Calculated properties

When a (100)-oriented surface of Sb₂Sr₂Te in #139 (film thickness 4.3 Å) is calculated with PBEsol, the calculated smallest direct gap is 0.499 eV. When a sheet of CoMoO₆Te in #18 (2-layer) is calculated with rVV10 (remark: not the ground state), the ionization potential is 6.38 eV. When As₃Cd₂Ge₂P in #5 is calculated with LDA, the formation energy is -0.05 eV per atom. We ran HSE06 on a neutral Ru-on-Ir antisite in Mo5RuIrAl in Pmm2 (32-atom cell, from the pure elements) (remark: doubtful: it includes the strain energy of another functional's geometry) and found that its formation energy is 0.74 eV. When VCrCl4I2 in C2/m is calculated with PBEsol+DMFT (remark: not the ground state), the largest lasting moment of a d shell in the paramagnet is 3.046 μB and the largest instantaneous moment of a d shell is 3.232 μB. We ran PBEsol+DMFT on a neutral fluorine vacancy (VF) in CrFLi₂O₂ in #164 (24-atom supercell) (remark: not the ground state) and found that its largest lasting moment of a d shell in the paramagnet is 2.890 μB and its largest instantaneous moment of a d shell is 3.024 μB. We ran PET-OMat-S (machine-learned potential) on lithium at the rhodium position (LiRh) in RhTi₂ in #139 (substitution level 1/9) and found that its substitution energy is 2.15 eV. When the (10-11) surface of RuRh4 in R-3m (4.6 Å film) is calculated with PBEsol, the surface energy is 2.87 J/m². When a neutral aluminum-on-platinum antisite defect (AlPt) in AlPt₃Sc₂ in #166 (24-atom cell, chemical potentials of the pure elements) is calculated with MACE-MPA-0 (machine-learned potential), the formation energy is 0.58 eV. We ran PET-OMat-S (machine-learned potential) on a neutral copper-on-zinc antisite defect (CuZn) in Cu₇Zn in #225 (in the copper-rich limit, using a cell of 32 atoms) and found that its formation energy is 0.01 eV. When InNbS₂ in #187 is calculated with r2SCAN, the volume is 20.9 Å³ per atom. When a (001) film of CaSnZn (thickness: approx. 8 Å, indexing: ordered cell, substitution: La for outermost Ca) is calculated with HSE06, the calculated band gap is 0.00 eV. When a (010)-oriented surface of Mg₂Nb₂O₇ in #12 (film thickness 8.7 Å) is calculated with PBEsol, the surface energy is 0.69 J/m². We ran r2SCAN+SOC on a neutral vanadium vacancy (Vac(V)) (site 1 of 2) in Sb₂TiV₅ in #115 (32-atom cell, chemical potentials of the pure elements) (remark: doubtful: it includes the strain energy of another functional's geometry) and found that its formation energy is 1.54 eV. When a neutral Ti interstitial in TiSn3S8 in R-3m (24-atom cell) is calculated with PBEsol (remark: doubtful), the net spin moment of the cell is 0.070 μB and the largest spin moment on one atom is 0.026 μB. When Ca2Pt3InAl4 in P-4m2 is calculated with r2SCAN+SOC, the density of states within about 0.4 eV of the Fermi level is 0.435 states/eV per atom. When CsIn₂O₂Rb in #1 is calculated with PBEsol, the volume is 25.7 Å³ per atom. When hafnium at the yttrium position (HfY) in PdYZn in #157 (substitution level 1/9) is calculated with optPBE-vdW, the substitution energy is 0.91 eV. When a (110)-oriented surface of GaGePt in #216 (film thickness 10.5 Å) is calculated with r2SCAN+SOC, the work function is 4.84 eV. When a (100)-oriented surface of CaLa₂Pt₂ in #127 (film thickness 4.0 Å) is calculated with MS-B86bl, the work function is 1.94 eV. When a (001)-oriented surface of SnZr₂ in #62 (film thickness 18.2 Å) is calculated with SG4, the density of states within about 0.2 eV of the Fermi level is 0.984 states/eV per atom. When HfOTi₂Zr in #123 is calculated with HSE12s (remark: doubtful: it includes the strain energy of another functional's geometry), the energy of mixing from Hf3ZrO and Ti3ZrO in the Pm-3m structure is 13.02 meV/atom. When copper at the silicon position (CuSi) in O₂Si in #182 (substitution level 1/12) is calculated with PBEsol, the net spin moment of the cell is 3 μB and the largest spin moment on one atom is 1.055 μB. We ran HSE03 on a (112̄0)-oriented surface of AgAu₂RhSc₄ in #166 (film thickness 9.4 Å) and found that its work function is 3.52 eV.